Computed values

We ran HSE06 hybrid DFT on Mg4Sn3 (space group Immm, orthorhombic) (remark: doubtful: it includes the strain energy of another functional's geometry) and found that its E_f is -0.10 eV/atom.
We ran r²SCAN+D3(BJ) on LaYSi2 (space group Amm2, orthorhombic) and found that its E_f is -0.84 eV/atom.
We ran vdW-DF-cx on K2AuI5 (space group C2/m, monoclinic) (remark: doubtful: it includes the strain energy of another functional's geometry) and found that its E_f is -1.13 eV/atom.
When MoWP2O8F2 (space group P-1) is calculated with rMS-RPBEl (remark: doubtful: it includes the strain energy of another functional's geometry), the E_f is -1.90 eV/atom.
When YAuAgIn (space group F-43m, cubic) is calculated with HSE06 hybrid DFT (remark: doubtful: it includes the strain energy of another functional's geometry), the E_f is -0.62 eV/atom.
When ordered BiInTe2.5S0.5 (space group Pm, monoclinic) is calculated with r²SCAN+D3(BJ), the E_f is -0.36 eV/atom.
When YCo2AlC (space group Cmcm, orthorhombic) is calculated with PET-OMat-S (machine-learned potential), the E_f is -0.42 eV/atom.
When La2AlSi (space group P21/m, monoclinic) is calculated with DFT-LDA (remark: doubtful: it includes the strain energy of another functional's geometry), the E_f is -0.56 eV/atom.
We ran r²SCAN+D4 on InAlS2 (space group I4/mcm) and found that its E_f is -1.07 eV/atom.
When Fe4Co3 (space group R-3m, rhombohedral) is calculated with r²SCAN+rVV10, the E_f is -0.19 eV/atom.
We ran r²SCAN+D4 on MgTe (space group R-3m) (remark: doubtful: it includes the strain energy of another functional's geometry) and found that its E_f is -0.99 eV/atom. In experiments on MgTe (phase not stated), the formation enthalpy is -50 kcal/mol, or -1.08 eV/atom (298 K).
When ordered Ba0.5Sr0.5Ga3Al0.25In0.75 (space group I4mm, tetragonal) is calculated with r2SCAN meta-GGA, the E_f is -0.44 eV/atom.
We ran DFT-LDA on Sc4Te4Se (space group C2/m, monoclinic) (remark: doubtful: it includes the strain energy of another functional's geometry) and found that its E_f is -1.41 eV/atom.
When FeCoPt (space group P-6m2, hexagonal) is calculated with SevenNet-l3i5 (machine-learned potential), the E_f is -0.25 eV/atom.
We ran MS-B86bl on ZrAu2Al (space group P63/mmc, hexagonal) (remark: doubtful: it includes the strain energy of another functional's geometry) and found that its E_f is -0.70 eV/atom.
We ran r²SCAN+SOC on K3Na3Bi2 (space group P3m1) (remark: doubtful: it includes the strain energy of another functional's geometry) and found that its E_f is -0.50 eV/atom.
When a two-dimensional structure of Pb2SBr2 (space group Cmcm, orthorhombic) (1L nanosheet) is calculated with MACE-MPA-0 (machine-learned potential) (remark: doubtful: it includes the strain energy of another functional's geometry), the E_f is -0.82 eV/atom.
When Sc3NiAl3Si2 (space group P-62m) is calculated with HSE06 hybrid DFT (remark: doubtful: it includes the strain energy of another functional's geometry), the E_f is -0.80 eV/atom.
When HfZrSnS2Se4 (space group Cm, monoclinic) is calculated with r²SCAN+D3(BJ), the E_f is -1.26 eV/atom.
We ran DFT (PBEsol) on NbPdSi (space group Pnma, orthorhombic) and found that its E_f is -0.76 eV/atom.
When Ti3Ta3GeSi2 (space group P-62m, hexagonal) is calculated with PET-MAD-S 1.6 (machine-learned potential), the E_f is -0.62 eV/atom.
When TlHgInBr5Cl (space group P1) is calculated with SevenNet-l3i5 (machine-learned potential), the E_f is -0.84 eV/atom.
We ran TM on ZrS2IBr (space group P-1) (remark: doubtful: it includes the strain energy of another functional's geometry) and found that its E_f is -1.30 eV/atom.
When Ag3Cu2 (space group P4/mmm) is calculated with r²SCAN+SOC (remark: doubtful: it includes the strain energy of another functional's geometry), the E_f is 0.06 eV/atom.
When MnFe3 (space group P4/mmm, tetragonal) is calculated with MS-B86bl (remark: doubtful: it includes the strain energy of another functional's geometry), the E_f is 0.06 eV/atom.
When YNiCuZn (space group R3m, rhombohedral) is calculated with DFT-LDA (remark: doubtful: it includes the strain energy of another functional's geometry), the E_f is -0.31 eV/atom.
When ordered Ta0.25Nb0.75NiSi (space group Pm, monoclinic) is calculated with r2SCAN meta-GGA, the E_f is -0.75 eV/atom.
When V2Al3 (space group P4/m, tetragonal) is calculated with optB86b-vdW (remark: doubtful: it includes the strain energy of another functional's geometry), the E_f is -0.21 eV/atom.
We ran AM05 on Ba4Pd4Li3AgZn4 (space group R3m, rhombohedral) and found that its E_f is -0.34 eV/atom.
When Ca3TaNb3N8 (space group R-3m, rhombohedral) is calculated with DFT (PBEsol), the E_f is -1.26 eV/atom.
When BaCu2InSe4 (space group I-42m, tetragonal) is calculated with HSE06 hybrid DFT (remark: doubtful: it includes the strain energy of another functional's geometry), the E_f is -0.85 eV/atom.
When NbSnTeS2Se (space group Cm, monoclinic) is calculated with HSE06+D3(BJ) (remark: doubtful: it includes the strain energy of another functional's geometry), the E_f is -0.57 eV/atom.